Relaxed structures from a DFT study of one Xe atom in hydrogenated amorphous silicon, with 10% H (modelled as H12Si108)

They can include metastable forms, forms that only their symmetry keeps from distorting, and reference structures, such as a clean host or a free molecule. Many lattices were held, and may come from another functional. Learned potentials proposed many of the starting structures, and made any amorphous part.

A cell of the film with one added Xe (12 H, 108 Si and 1 Xe atoms), relaxed in r2SCAN+rVV10:
121
Lattice="13.5812 -0.2064 0.2481 -0.2071 13.0532 -0.1402 0.2477 -0.1381 13.3765" pbc="T T T"
Si 1.168 11.158 0.071
Si 12.253 0.373 0.342
Si 8.395 11.321 0.625
Si 2.164 7.201 0.73
H 5.886 4.357 0.889
Si 4.772 9.836 0.855
H 2.3 3.345 0.995
H 10.326 5.171 1.049
Xe 13.337 4.527 1.062
Si 3.265 11.649 1.106
Si 4.067 0.851 1.239
Si 10.445 12.158 1.406
Si 8.165 2.121 1.839
Si 0.058 1.104 1.897
Si 2.182 2.155 1.889
Si 7.669 8.304 2.025
Si 6.724 10.534 2.048
Si 3.875 8.056 2.123
Si 11.747 8.577 2.077
Si 0.207 11.844 2.123
Si 5.99 4.731 2.338
Si 0.361 7.646 2.379
Si 10.057 5.281 2.518
Si 5.977 1.292 2.616
Si 11.704 10.804 2.839
Si 9.87 0.822 2.87
Si 5.82 6.967 2.865
Si 9.797 7.569 2.953
Si 8.136 4.132 3.089
Si 2.162 11.176 3.13
Si 11.949 1.87 3.538
Si 2.139 8.853 3.496
Si 6.251 12.295 3.543
Si 4.96 3.161 3.776
Si 11.754 4.221 3.859
Si 2.646 3.035 4.009
Si 0.011 5.92 3.968
Si 8.395 12.641 4.314
Si 2.276 5.346 4.439
Si 9.543 8.305 5.135
Si 11.476 11.532 5.056
Si 2.713 12.204 5.103
Si 5.886 6.505 5.199
Si 9.274 10.669 5.346
Si 8.513 4.485 5.464
Si 5.015 11.863 5.469
Si 12.053 0.787 5.61
Si 2.322 1.382 5.671
Si 2.497 8.63 5.81
Si 10.67 3.937 5.896
Si 5.398 4.211 5.87
Si 8.029 6.69 6.11
Si 12.878 6.702 6.214
Si 8.312 0.922 6.33
Si 4.643 7.939 6.538
Si 11.49 8.481 6.466
Si 12.841 10.438 6.53
Si 1.655 10.712 6.535
Si 5.696 9.953 6.621
Si 7.208 2.993 6.718
Si 0.252 1.607 6.753
Si 10.378 1.848 6.818
Si 1.992 5.251 6.799
Si 1.159 7.406 7.221
Si 7.91 10.298 7.251
Si 0.279 3.864 7.546
Si 11.956 4.996 7.452
Si 4.985 12.787 7.641
Si 3.471 1.256 7.682
Si 4.071 4.84 7.751
Si 8.112 12.454 7.976
Si 7.543 6.591 8.451
Si 12.173 11.499 8.506
Si 5.128 6.758 8.63
Si 4.655 10.66 8.618
Si 10.79 8.227 8.681
Si 2.324 10.771 8.798
Si 8.505 8.687 8.902
Si 7.147 2.629 9.045
Si 13.643 0.34 9.124
Si 4.18 2.945 9.059
Si 10.124 12.525 9.066
Si 10.451 1.858 9.19
Si 0.965 8.792 9.19
Si 2.278 0.142 9.404
Si 6.707 0.406 9.373
Si 11.11 6.035 9.366
H 5.779 3.314 9.524
Si 12.361 9.537 9.754
Si 0.244 3.985 9.881
Si 8.971 5.427 10.086
Si 12.423 1.945 10.377
Si 8.839 3.093 10.549
Si 5.703 10.458 10.746
H 0.365 12.501 10.741
Si 3.309 1.77 10.87
Si 12.79 5.725 10.967
Si 4.678 6.872 11.042
Si 8 9.636 10.963
Si 9.634 11.4 11.032
Si 1.055 7.42 11.081
Si 1.969 3.603 11.406
H 8.711 6.187 11.352
Si 6.117 12.673 11.382
H 5.926 6.2 11.536
Si 11.655 10.316 11.804
Si 2.702 5.875 11.924
Si 4.387 9.028 12.048
H 12.095 5.312 12.212
Si 13.42 11.765 12.277
Si 8.252 12.757 12.322
Si 4.942 1.263 12.448
Si 11.435 1.897 12.533
H 5.799 2.495 12.469
H 1.151 3.027 12.498
H 11.401 7.297 12.544
Si 2.023 8.895 12.684
Si 9.086 1.936 12.767
H 11.772 3.256 13.008
Si 11.081 8.571 13.243
Si 8.725 8.935 13.186

A cell of the film with one added Xe (12 H, 108 Si and 1 Xe atoms), relaxed in r2SCAN+rVV10:
121
Lattice="13.2892 -0.4095 0.0703 -0.408 13.0607 -0.1195 0.0644 -0.1199 13.4596" pbc="T T T"
Si 1.008 12.848 -0.001
Si 10.622 8.282 0.442
Si 4.323 8.363 0.398
Si 9.902 10.543 0.361
Si 4.526 11.728 0.461
Si 6.629 12.682 0.47
Si 1.472 3.182 0.778
Si 8.9 6.663 0.796
Si 7.597 10.56 0.764
Si 3.587 0.485 0.877
Si 9.894 2.312 0.922
Si 4.288 6.094 0.979
Si 7.545 1.92 1.177
Si 10.233 4.644 1.439
Si 12.628 4.771 1.481
Si 0.436 1.246 1.656
Si 1.459 9.895 1.939
Si 3.843 10.057 1.974
Si 11.445 1.034 2.174
Si 10.738 11.726 2.21
Si 11.571 8.327 2.567
Si 7.891 7.379 2.834
Si 2.13 4.006 2.874
Si 12.611 10.385 2.864
Si 6.372 3.144 3.016
Si 3.205 6.069 3.016
Si 7.415 9.814 2.967
Si 12.851 6.437 3.114
Si 1.666 7.843 3.15
Si 3.728 0.545 3.214
Si 4.065 2.801 3.652
Si 1.488 0.599 3.758
Si 10.131 4.234 3.778
Si 5.253 10.071 3.85
Si 6.8 5.443 3.87
Si 9.142 11.265 3.916
Si 11.527 2.378 4.126
Si 9.816 7.914 4.053
Si 0.414 3.563 4.508
Si 4.243 12.048 4.647
Si 0.02 11.877 4.688
Si 11.063 6.112 4.758
Si 4.763 6.197 4.813
Si 7.289 2.155 5.013
H 2.964 11.351 5.033
Si 8.796 0.194 5.244
Si 8.299 4.264 5.246
Si 2.298 8.49 5.329
Si 4.735 8.452 5.482
Si 9.887 9.686 5.518
Si -0.145 5.536 5.603
Si 1.34 1.825 5.793
Si 10.856 1.116 5.981
Si 3.579 2.93 6.003
Si 0.864 10.182 6.004
Si 12.747 -0.214 6.554
Si 3.521 5.225 6.602
Si 1.645 6.63 6.565
Si 5.411 -0.192 6.842
Si 5.678 2.089 6.801
Si 7.982 10.053 6.821
Si 11.92 9.393 6.866
Si 7.246 12.29 6.941
Si 11.302 5.562 7.019
Si 9.009 5.13 7.327
Si 6.274 8.553 7.41
Si 1.738 11.01 7.972
Si 10.38 1.712 8.187
Si 11.905 7.464 8.19
Si 11.733 11.269 8.234
H 0.95 12.242 8.283
Si 7.51 6.691 8.405
Si 3.892 11.737 8.435
Si 9.448 10.869 8.467
Si 0.832 7.386 8.608
Si 9.051 -0.051 8.866
Si 6.724 2.726 8.863
Si 8.948 3.415 8.921
Si 3.947 5.386 8.942
Xe 0.533 3.565 8.975
H 11.574 1.543 9.055
Si 5.271 9.929 9.054
Si 6.169 4.97 9.336
H 3.31 4.126 9.409
Si 1.58 9.321 9.584
H 0.84 6.362 9.691
H 3.313 2.385 10.002
H 11.178 5.32 10.038
Si 10.965 6.794 10.23
Si 8.748 7.455 10.34
Si 8.909 9.794 10.426
Si 3.697 9.037 10.461
Si 2.946 12.494 10.548
Si 12.294 11.231 10.571
H 0.868 1.453 10.904
Si 6.238 1.653 10.929
Si 3.8 6.787 10.895
Si 6.686 10.442 10.861
Si 3.942 1.622 11.115
Si 9.397 0.045 11.205
Si 1.132 0.034 11.266
Si 9.08 3.715 11.314
Si 0.069 9.724 11.331
Si 5.792 5.705 11.504
Si 6.789 12.698 11.599
Si 10.249 11.232 11.677
H 11.853 2.023 11.826
H 9.682 4.995 11.781
H 0.352 5.247 11.867
Si 10.38 1.953 12.09
Si 3.466 10.742 12.059
Si 12.126 7.5 12.157
Si 7.57 7.004 12.359
Si 7.183 3.019 12.629
Si 6.393 9.034 12.765
H 0.832 3.563 13.024
Si 0.281 6.254 12.98
Si 2.652 6.765 12.96
Si 5.243 4.203 13.204
Si 1.386 10.424 13.151
Si 3.641 2.457 13.266

A cell of the film with one added Xe (12 H, 108 Si and 1 Xe atoms), relaxed in r2SCAN+rVV10:
121
Lattice="13.2892 -0.4095 0.0703 -0.408 13.0607 -0.1195 0.0644 -0.1199 13.4596" pbc="T T T"
Si 0.906 12.956 0.044
Si 9.808 10.567 0.339
Si 10.559 8.341 0.423
Si 4.236 8.476 0.418
Si 4.435 11.862 0.519
Si 6.599 12.677 0.536
Si 9.905 2.342 0.765
Si 8.883 6.699 0.764
Si 7.519 10.554 0.793
Si 3.423 0.584 0.961
Si 4.099 6.226 1.071
Si 0.822 3.538 1.179
Si 12.554 4.95 1.277
Si 7.586 1.83 1.369
Si 10.177 4.631 1.407
Si 0.263 1.305 1.746
Si 1.402 9.951 1.951
Si 3.772 10.158 2.001
Si 11.268 1.002 2.212
Si 10.639 11.707 2.209
Si 11.498 8.337 2.535
Si 7.891 7.407 2.82
Si 12.547 10.399 2.86
Si 12.827 6.485 3.028
Si 7.37 9.815 2.993
Si 2.076 4.027 3.072
Si 3.084 6.115 3.118
Si 6.382 3.089 3.239
Si 1.597 7.903 3.155
Si 3.647 0.592 3.285
Si 6.609 5.541 3.654
Si 1.402 0.645 3.806
Si 4.023 2.824 3.755
Si 10.057 4.251 3.76
Si 5.196 10.097 3.863
Si 9.1 11.258 3.957
Si 9.823 7.83 4.103
Si 11.396 2.355 4.161
Si 0.276 3.541 4.621
Si 11.217 6.037 4.681
Si -0.016 11.872 4.681
Si 4.22 12.085 4.681
Si 4.698 6.252 4.832
Si 8.129 4.57 5.067
H 2.945 11.383 5.078
Si 8.774 0.232 5.234
Si 7.388 2.357 5.407
Si 2.199 8.478 5.351
Si 4.646 8.494 5.51
Si 9.836 9.652 5.52
Si 1.235 1.809 5.88
Si 10.864 1.053 6.034
Si 13.022 4.927 6.036
Si 0.823 10.2 6.009
Si 3.439 2.937 6.086
Si 12.735 -0.248 6.564
Si 3.469 5.25 6.627
Si 1.562 6.602 6.596
Si 11.879 9.443 6.84
Si 7.929 10.086 6.817
Si 5.4 -0.139 6.863
Si 5.496 2.16 6.905
Si 7.248 12.358 6.961
Si 11.135 5.661 7.07
Si 8.83 5.269 7.163
Si 6.204 8.594 7.427
Si 8.572 2.974 7.595
Si 1.694 10.99 7.988
Si 10.429 1.804 8.207
Si 11.87 7.553 8.179
Si 11.687 11.285 8.247
H 0.887 12.201 8.332
Si 7.354 6.681 8.431
Si 3.845 11.755 8.424
Si 9.399 10.916 8.452
Si 0.763 7.356 8.639
Si 9.083 0.025 8.875
Si 6.66 2.771 8.875
Si 3.792 5.399 8.983
Si 5.223 9.974 9.073
H 2.913 4.258 9.385
Si 6.023 4.949 9.386
H 0.679 6.239 9.63
Si 1.538 9.298 9.61
H 13.16 1.82 9.687
H 3.278 2.439 9.994
Si 11.836 2.418 9.994
H 12.047 3.887 9.982
H 11.137 5.535 10.011
Si 10.872 6.987 10.195
Si 8.629 7.53 10.303
Si 8.815 9.836 10.394
Si 3.658 9.099 10.5
Si 2.933 12.508 10.543
Si 12.262 11.319 10.575
Si 6.297 1.666 10.915
Si 3.778 6.848 10.908
Si 6.623 10.493 10.888
H 1.011 1.535 10.975
Si 4.002 1.624 11.008
Si 9.37 0.045 11.203
Xe 9.04 4.118 11.209
Si 1.139 0.094 11.299
Si 0.051 9.828 11.339
Si 5.749 5.75 11.54
Si 10.191 11.215 11.648
H 0.33 5.338 11.713
Si 6.782 12.729 11.663
Si 10.917 1.557 12.08
Si 12.048 7.641 12.114
Si 3.437 10.814 12.101
Si 7.52 7.061 12.354
H 12.015 0.654 12.579
Si 0.243 6.373 12.793
Si 6.327 9.064 12.784
Si 2.586 6.89 12.945
Si 6.473 2.612 13.086
Si 4.068 2.342 13.205
Si 1.341 10.524 13.177
H 1.547 3.515 13.301
Si 5.11 4.427 13.319

A cell of the film with one added Xe (12 H, 108 Si and 1 Xe atoms), relaxed in r2SCAN+rVV10:
121
Lattice="13.2892 -0.4095 0.0703 -0.408 13.0607 -0.1195 0.0644 -0.1199 13.4596" pbc="T T T"
Si 0.967 12.93 -0.032
Si 6.603 12.785 0.346
Si 10.577 8.249 0.438
Si 4.245 8.454 0.4
Si 9.807 10.505 0.404
Si 4.507 11.835 0.435
Si 9.093 6.396 0.609
Si 1.253 3.322 0.821
Si 7.506 10.709 0.762
Si 3.541 0.584 0.855
Si 4.239 6.156 0.946
Si 9.88 2.194 0.967
Si 7.528 1.927 1.164
Si 10.435 4.471 1.374
Si 12.81 4.746 1.367
Si 0.4 1.286 1.67
Si 1.467 9.943 1.937
Si 3.83 10.209 2.002
Si 11.425 0.935 2.205
Si 10.722 11.655 2.23
Si 11.577 8.245 2.522
Xe 6.828 8.152 2.628
Si 2.217 4.001 2.939
Si 8.621 6.126 2.884
Si 12.591 10.32 2.877
Si 3.282 6.07 3.039
Si 12.981 6.441 2.975
Si 7.001 11.449 2.968
Si 6.397 2.879 3.121
Si 1.756 7.858 3.105
Si 3.63 0.532 3.208
Si 4.083 2.732 3.7
Si 1.41 0.572 3.762
Si 10.264 4.218 3.854
Si 6.849 5.05 3.984
Si 5.13 10.359 3.979
Si 9.14 11.346 3.968
Si 11.612 2.288 4.136
Si 9.984 7.653 4.13
Si 0.487 3.482 4.589
Si 11.497 5.972 4.741
Si -0.033 11.839 4.699
Si 4.878 6.211 4.806
Si 3.998 12.184 4.814
Si 7.411 1.985 5.102
Si 2.284 8.459 5.315
H 2.682 11.683 5.329
Si 8.962 0.156 5.407
Si 8.441 4.064 5.377
Si 4.747 8.499 5.49
Si 9.767 9.567 5.451
Si 1.411 1.733 5.855
Si 3.643 2.915 6.038
Si -0.092 5.226 6.011
Si 0.832 10.136 6.01
Si 10.945 1.182 6.094
Si 12.76 -0.246 6.599
Si 3.6 5.238 6.582
Si 1.68 6.585 6.58
Si 5.747 2.105 6.843
Si 11.871 9.332 6.811
Si 5.445 -0.159 6.913
Si 7.97 10.018 6.867
Si 7.291 12.277 7.03
Si 11.297 5.558 7.108
Si 8.996 5.15 7.382
Si 6.221 8.561 7.445
Si 1.73 10.941 7.984
Si 11.954 7.469 8.217
Si 11.739 11.198 8.226
Si 10.513 1.802 8.289
H 0.905 12.146 8.312
Si 7.426 6.681 8.426
Si 9.467 10.836 8.474
Si 3.864 11.763 8.462
Si 0.869 7.309 8.636
Si 9.188 -0.035 8.891
Si 6.765 2.748 8.884
Si 3.883 5.383 8.944
Si 8.986 3.437 8.977
H 11.758 1.821 9.121
Si 5.256 9.964 9.075
H 2.994 4.243 9.322
Si 6.106 4.936 9.364
H 0.799 6.183 9.619
Si 1.582 9.264 9.619
H 3.293 2.435 9.99
H 11.179 5.336 10.05
Si 10.94 6.81 10.223
Si 8.713 7.454 10.339
Si 8.894 9.796 10.437
Si 3.703 9.078 10.498
Si 2.912 12.558 10.547
Si 12.269 11.223 10.576
H 0.805 1.488 10.772
Si 6.215 1.71 10.92
Si 3.822 6.824 10.883
Si 6.678 10.463 10.87
Si 3.913 1.698 11.127
Si 9.405 0.031 11.225
Si 1.082 0.088 11.22
Si 0.069 9.745 11.341
Si 9.089 3.716 11.353
Si 5.786 5.708 11.518
Si 7.16 -0.31 11.619
H 0.362 5.272 11.741
Si 10.229 11.203 11.722
H 9.731 4.99 11.78
H 11.85 2.035 11.905
Si 10.371 1.933 12.133
Si 12.095 7.538 12.139
Si 3.434 10.811 12.062
Si 7.555 6.999 12.377
Si 7.165 3.067 12.65
Si 6.377 9.069 12.793
H 0.694 3.311 12.902
Si 0.288 6.278 12.851
Si 2.628 6.828 12.924
Si 5.205 4.233 13.222
Si 1.36 10.495 13.157
Si 3.517 2.578 13.271

A cell of the film with one added Xe (12 H, 108 Si and 1 Xe atoms), relaxed in r2SCAN+rVV10:
121
Lattice="13.2892 -0.4095 0.0703 -0.408 13.0607 -0.1195 0.0644 -0.1199 13.4596" pbc="T T T"
Si 0.983 12.892 -0.011
Si 10.64 8.304 0.302
Si 9.901 10.552 0.335
Si 4.325 8.361 0.401
Si 4.527 11.741 0.452
Si 6.644 12.655 0.466
Si 8.983 6.639 0.664
Si 1.441 3.229 0.808
Si 7.603 10.537 0.763
Si 3.572 0.486 0.901
Si 9.89 2.305 0.932
Si 4.273 6.097 0.994
Si 7.547 1.869 1.163
Si 10.243 4.63 1.422
Si 12.641 4.751 1.413
Si 0.437 1.276 1.674
Si 1.518 9.939 1.942
Si 3.893 10.062 1.973
Si 11.447 1.045 2.172
Si 10.749 11.744 2.182
Si 11.729 8.395 2.329
Si 8.052 7.347 2.672
Si 12.672 10.453 2.808
Si 2.127 4.023 2.909
Si 6.343 3.03 2.958
Si 3.193 6.092 3.024
Si 12.861 6.478 2.974
Si 7.457 9.785 2.958
Si 1.66 7.861 3.112
Si 3.705 0.513 3.242
Si 4.045 2.77 3.657
Si 6.808 5.312 3.684
Si 1.472 0.607 3.788
Si 10.132 4.267 3.777
Si 10.05 8.037 3.846
Si 5.289 10.041 3.867
Si 9.153 11.302 3.89
Si 11.521 2.392 4.112
Si 0.393 3.566 4.531
Si 11.172 6.144 4.663
Si -0.001 11.877 4.694
Si 4.283 12.03 4.66
Si 4.794 6.193 4.757
Si 7.258 2.082 4.964
H 3.013 11.32 5.059
Si 8.793 0.195 5.248
Si 8.268 4.178 5.206
Si 2.262 8.467 5.302
Si 4.681 8.455 5.535
Si 9.942 9.763 5.482
Xe 7.801 7.343 5.618
Si 1.327 1.836 5.827
Si 13.078 5.029 5.824
Si 10.85 1.141 5.97
Si 3.577 2.931 6.011
Si 0.871 10.182 5.99
Si 1.625 6.592 6.541
Si 12.732 -0.205 6.554
Si 3.547 5.236 6.566
Si 5.677 2.085 6.787
Si 5.423 -0.188 6.864
Si 11.936 9.411 6.859
Si 7.977 10.142 6.873
Si 11.159 5.607 6.971
Si 7.284 12.377 7.016
Si 8.887 5.037 7.401
Si 6.172 8.671 7.596
Si 1.735 10.966 7.977
Si 10.498 1.778 8.189
Si 11.891 7.459 8.152
Si 11.761 11.273 8.238
H 0.879 12.147 8.311
Si 9.485 10.885 8.48
Si 3.835 11.825 8.467
Si 7.36 6.616 8.581
Si 0.807 7.311 8.591
Si 9.189 -0.007 8.889
Si 6.72 2.652 8.876
Si 3.836 5.363 8.939
H 11.783 1.842 8.953
Si 8.943 3.341 8.967
Si 5.194 10.063 9.152
H 2.9 4.251 9.293
Si 6.036 4.837 9.42
H 0.748 6.197 9.589
Si 1.576 9.253 9.575
H 11.157 5.305 9.988
H 3.326 2.478 10.059
Si 10.951 6.78 10.182
Si 8.736 7.442 10.351
Si 8.892 9.788 10.413
Si 3.671 9.057 10.511
Si 12.291 11.248 10.573
Si 2.889 12.562 10.564
H 0.807 1.517 10.838
Si 3.819 6.795 10.888
Si 6.689 10.457 10.894
Si 6.217 1.622 10.954
Si 9.416 0.067 11.22
Si 3.925 1.673 11.16
Si 1.084 0.108 11.257
Si 9.072 3.696 11.334
Si 0.081 9.741 11.304
Si 5.765 5.663 11.557
Si 6.81 12.695 11.614
Si 10.238 11.233 11.659
H 11.868 2.05 11.848
H 9.665 4.995 11.754
H 0.392 5.241 11.801
Si 10.398 1.961 12.116
Si 12.15 7.498 12.066
Si 3.416 10.792 12.065
Si 7.557 6.984 12.342
Si 7.176 2.999 12.638
Si 6.395 9.015 12.769
Si 0.287 6.245 12.914
Si 2.658 6.768 12.95
H 0.875 3.559 12.993
Si 1.35 10.465 13.155
Si 3.628 2.47 13.325
Si 5.243 4.187 13.275
